DFT results

SrMg₄Sn₂ (space group No. 136) was studied in r²SCAN, where its unscreened Drude plasma energy equals 2.88 eV, its lowest bare plasma energy over all polarisations equals 2.57 eV, its lowest bulk plasmon energy equals 11.75 eV, its solar absorptance of an opaque sample equals 42 %, its T_vis of a 10 nm film equals 16 % and its energy width ΔE of the hyperbolic window equals 0.00 eV.
Within r²SCAN, SrLaZn₂ (space group No. 123) is found to have an unscreened Drude plasma energy of 3.74 eV, a lowest bare plasma energy over all polarisations of 3.57 eV, a lowest bulk plasmon energy of 11.15 eV, a plasmonic figure of merit −ε′/ε″ at 633 nm of 0.44, a solar absorptance of an opaque sample of 36 % and a T_vis of a 10 nm film of 30 %.
La₄Pd₁₂Si (space group No. 229) was studied in r²SCAN, where its unscreened Drude plasma energy equals 3.36 eV, its lowest bulk plasmon energy equals 10.62 eV, its solar absorptance of an opaque sample equals 51 %, its T_vis of a 10 nm film equals 25 % and its mean interband ε″ (800–2500 nm) equals 23.
Within r2SCAN+rVV10, AuNb2S4 (space group P3m1) is found to have an unscreened Drude plasma energy of 2.42 eV, a lowest bare plasma energy over all polarisations of 0.46 eV, a lowest bulk plasmon energy of 0.81 eV, an optical transparency window width ΔE above the plasmon of 0.37 eV, a solar absorptance of an opaque sample of 64 % and a T_vis of a 10 nm film of 42 %.
Within r²SCAN, SrPt₃Ge (space group No. 107) is found to have an unscreened Drude plasma energy of 2.84 eV, a lowest bulk plasmon energy of 13.61 eV, a plasmonic figure of merit −ε′/ε″ at 633 nm of 0.10, a solar absorptance of an opaque sample of 41 %, a T_vis of a 10 nm film of 23 % and an energy width ΔE of the hyperbolic window of 0.00 eV.
Within r²SCAN, La₄Mg₃Ga (space group No. 123) is found to have an unscreened Drude plasma energy of 2.48 eV, a lowest bare plasma energy over all polarisations of 1.85 eV, a lowest bulk plasmon energy of 10.59 eV, a plasmonic figure of merit −ε′/ε″ at 633 nm of 0.35, a solar absorptance of an opaque sample of 39 % and a T_vis of a 10 nm film of 25 %.
Within r²SCAN, BaSrRu₂Ge₂ (space group No. 99) is found to have an unscreened Drude plasma energy of 1.43 eV, a lowest bulk plasmon energy of 11.75 eV, a solar absorptance of an opaque sample of 53 %, a T_vis of a 10 nm film of 37 %, an energy width ΔE of the hyperbolic window of 0.00 eV and a mean interband ε″ (800–2500 nm) of 25.
Zr₂ZnSi₂ (space group No. 12) was studied in r²SCAN, where its unscreened Drude plasma energy equals 2.20 eV, its lowest bare plasma energy over all polarisations equals 1.94 eV, its lowest bulk plasmon energy equals 17.42 eV, its solar absorptance of an opaque sample equals 46 %, its T_vis of a 10 nm film equals 23 % and its energy width ΔE of the hyperbolic window equals 0.00 eV.
Within r²SCAN, Sc2NiAg (space group Fm-3m) is found to have an unscreened Drude plasma energy of 5.52 eV, a lowest bulk plasmon energy of 5.60 eV, a solar absorptance of an opaque sample of 41 %, a T_vis of a 10 nm film of 38 % and a mean interband ε″ (800–2500 nm) of 11.
LiNiGa (space group P63/mmc) was studied in r²SCAN, where its unscreened Drude plasma energy equals 6.67 eV, its lowest bare plasma energy over all polarisations equals 6.60 eV, its lowest bulk plasmon energy equals 14.16 eV, its plasmonic figure of merit −ε′/ε″ at 633 nm equals 0.89, its solar absorptance of an opaque sample equals 32 % and its T_vis of a 10 nm film equals 39 %.
Sr₂MgRh₄Sb₃ (space group No. 115) was studied in r²SCAN, where its unscreened Drude plasma energy equals 3.40 eV, its lowest bare plasma energy over all polarisations equals 3.11 eV, its lowest bulk plasmon energy equals 13.73 eV, its plasmonic figure of merit −ε′/ε″ at 633 nm equals 0.07, its solar absorptance of an opaque sample equals 43 % and its T_vis of a 10 nm film equals 33 %.
Within r²SCAN, BaPdGe₃ (space group No. 107) is found to have an unscreened Drude plasma energy of 5.00 eV, a lowest bare plasma energy over all polarisations of 3.89 eV, a lowest bulk plasmon energy of 12.72 eV, a solar absorptance of an opaque sample of 42 %, a T_vis of a 10 nm film of 27 % and an energy width ΔE of the hyperbolic window of 0.00 eV.